formula	system	theory	remark	log10 of the uptake rate on Mo(110) over that on chlorinated Si3N4 (150 °C)	log10 of the uptake rate on Mo(110) over that on chlorinated Si3N4 (250 °C)	log10 of the uptake rate on Mo(110) over that on chlorinated Si3N4 (350 °C)
bare Mo(110) versus β-Si3N4(0001) with 6.0 Cl and 6.0 NH per nm²	initial uptake of Mo(CO)6 with no inhibitor, at 10 Pa precursor	transition-state theory on r2SCAN+rVV10 (no better than guessing on published processes)	this method missed its lab check on sticking probabilities; first steps on ideal surfaces, not a film's selectivity; this approach missed its lab check on selectivity; uptake on Mo(110) may be too high	18.3	15.4	13.4